Simulation summary

formula, symmetry, case, functional, result, measured
WCoN2, P63/mmc, -, r2SCAN, G 149 GPa; elastic modulus (E) 382 GPa, -
HgBeO2, P21, -, r2SCAN+rVV10, bulk modulus B_0 75 GPa, -
MoSn7Cd8Cu16Te24Se8, Cm, -, r2SCAN+rVV10, atomic volume 28 Å³ per atom, -
AlCaGeN3, Cc, -, r2SCAN, atomic volume 13 Å³ per atom, -
Nb4O5, Cmmm, (010) surface, r2SCAN, work function φ 3.0 eV, -
L21 SnMnNi2 (331) surface, -, -, r2SCAN, surface energy per unit area 1.5 J m⁻², -
LiNbO3-type zinc metatitanate, R3c, -, HSE06, E_form -2.5 eV/atom, ZnTiO3 (R-3): formation enthalpy -309.1 kcal/mol (298 K)
LiTcO4 (lithium pertechnetate), Cmcm, -, HSE06, theoretical energy band gap 4.5 eV, -